Simulation summary

## hexagonal RbBr in #194
TASK results
calculated band gap: 7.22 eV
experiment: RbBr (rocksalt, Fm-3m): band gap = 7.4 eV